First-principles data

an excess chlorine atom in a-W$_{36}$Si$_{14}$N$_{50}$ (mean across simulation cells, at the energetically most favorable site) was studied in r2SCAN (remark: a most stable site has a host atom moved to another place, and a lower one may have been missed; a learned potential made the glass), where its Cl–host nearest-neighbor distance equals 2.39 angstrom and its nearest-neighbour count of Cl equals 4.3.
an extra Cl atom in amorphous Mo2C (mean over cells, at the most stable site) was studied in r2SCAN (remark: a most stable site has a host atom moved to another place, and a lower one may have been missed; a learned potential made the glass), where its Cl–host nearest-neighbor distance equals 2.34 angstrom and its nearest-neighbour count of Cl equals 5.7.
Within r2SCAN, an extra Cl atom in amorphous TiSi (mean over cells, at the highest saddle of the easiest endless path) (remark: a learned potential made the glass) is found to have a Cl–host nearest-neighbor distance of 2.22 angstrom and a nearest-neighbour count of Cl of 4.